crystal & symmetry & case & functional & result \\
\hline
Ba$_2$SiSe$_4$ & P2$_1$/m, no. 11 & - & HSE06 & theoretical widest gap near the Fermi level 3.271 eV; theoretical gap between filled and empty levels 3.271 eV \\
uranium rhenium oxide (URe$_3$O$_{12}$) & Im$\bar{3}$m, no. 229 & - & PBEsol+U & density of states within about 0.4 eV of the Fermi level 0.325 states/eV per atom \\
chromium tungsten molybdenum nitride (Cr$_2$WMoN$_4$) & P$\bar{6}$m2, no. 187 & (11$\bar{2}$0) surface, 7.0 Å thick layer & PBEsol+DMFT & largest lasting moment of a d shell in the paramagnet 1.398 μB; largest instantaneous moment of a d shell 2.393 μB; mass enhancement of the quasiparticles 2.146 \\
La-In compound La$_3$In$_5$ & Cmcm, no. 63 & - & PBEsol & density of states within about 0.4 eV of the Fermi level 0.777 states/eV per atom; shear modulus (Hill average) 18.38 GPa; Young's modulus (Hill average) 49.74 GPa; Poisson's ratio (Hill average) 0.353 \\